Computed values

compound  space group  theory  remark  formation enthalpy [eV/atom]
Ag4Sn  I4/m  LDA  doubtful: it includes the strain energy of another functional's geometry  0.02